Calculated properties

P-3m1 Cs2PtC2(10-10) on F-43m BeTe(110) by r2SCAN+rVV10 with HSE06 band edges => valence-band offset (Cs2PtC2 minus BeTe) 2.04 eV, conduction-band offset (Cs2PtC2 minus BeTe) 1.17 eV
film of tetragonal BaTiO3(100) on cubic BaSnO3(100) by r2SCAN+rVV10 with HSE06 band edges => valence-band offset (BaTiO3 minus BaSnO3) 0.325 eV, conduction-band offset (BaTiO3 minus BaSnO3) 1.02 eV
film of orthorhombic InS(100) on cubic Si(110), fit 3 by r2SCAN+rVV10 with HSE06 band edges => valence-band offset (InS minus Si) -1.40 eV, conduction-band offset (InS minus Si) -0.631 eV
film of monoclinic TiS3(001) on cubic In2O3(100) by r2SCAN+rVV10 with HSE06 band edges => valence-band offset (TiS3 minus In2O3) 2.07 eV, conduction-band offset (TiS3 minus In2O3) 0.558 eV
film of TiO2(112) [I41/amd] on triclinic HfZrO4(001) [baddeleyite (001)] by r2SCAN+rVV10 with HSE06 band edges => valence-band offset (TiO2 minus HfZrO4) 0.0308 eV, conduction-band offset (TiO2 minus HfZrO4) -1.74 eV
film of rhombohedral SrZrN2(10-14) on cubic SrS(100) by r2SCAN+rVV10 with HSE06 band edges => valence-band offset (SrZrN2 minus SrS) 1.98 eV, conduction-band offset (SrZrN2 minus SrS) -0.288 eV
film of monoclinic Cu2GeS3(010) on cubic AlP(110) by r2SCAN+rVV10 with HSE06 band edges => valence-band offset (Cu2GeS3 minus AlP) 0.954 eV, conduction-band offset (Cu2GeS3 minus AlP) -0.0811 eV
film of orthorhombic Nd2S3(101) on rhombohedral KSmS2(10-14) by r2SCAN+rVV10 with HSE06 band edges (remark: 4f levels left out) => valence-band offset (Nd2S3 minus KSmS2) 0.0518 eV, conduction-band offset (Nd2S3 minus KSmS2) -1.61 eV
F-43m SiC(110) on Ia-3 Y2O3(110) by r2SCAN+rVV10 with HSE06 band edges => valence-band offset (SiC minus Y2O3) 2.31 eV, conduction-band offset (SiC minus Y2O3) -1.15 eV
film of cubic Hg3S2Cl2(100) on anti-K2NiF4-type Ca4P2O(001) by r2SCAN+rVV10 with HSE06 band edges => valence-band offset (Hg3S2Cl2 minus Ca4P2O) -1.57 eV, conduction-band offset (Hg3S2Cl2 minus Ca4P2O) -0.526 eV
film of tetragonal GeO2(101) on tetragonal Ba2TiSi2O8(100) by r2SCAN+rVV10 with HSE06 band edges => valence-band offset (GeO2 minus Ba2TiSi2O8) 1.06 eV, conduction-band offset (GeO2 minus Ba2TiSi2O8) -1.06 eV
film of orthorhombic GdAlO3(100) on t-HfO2(100) by r2SCAN+rVV10 with HSE06 band edges (remark: 4f levels left out) => valence-band offset (GdAlO3 minus HfO2) -1.14 eV, conduction-band offset (GdAlO3 minus HfO2) -0.612 eV
film of B1 HoN(100) on cubic BaSnO3(110) by r2SCAN+rVV10 with HSE06 band edges (remark: 4f levels left out) => valence-band offset (HoN minus BaSnO3) 2.60 eV, conduction-band offset (HoN minus BaSnO3) 0.841 eV
R-3m RbTbSe2(10-14) on P4mm BaTiO3(210) by r2SCAN+rVV10 with HSE06 band edges (remark: 4f levels left out) => valence-band offset (RbTbSe2 minus BaTiO3) 2.11 eV, conduction-band offset (RbTbSe2 minus BaTiO3) 1.37 eV
film of trigonal HfS2(0001) on tetragonal AgAlS2(110) by r2SCAN+rVV10 with HSE06 band edges => valence-band offset (HfS2 minus AgAlS2) 0.0142 eV, conduction-band offset (HfS2 minus AgAlS2) -1.33 eV
film of tetragonal CaO2(001) on scheelite HfGeO4(112), fit 2 by r2SCAN+rVV10 with HSE06 band edges => valence-band offset (CaO2 minus HfGeO4) 0.0951 eV, conduction-band offset (CaO2 minus HfGeO4) -1.04 eV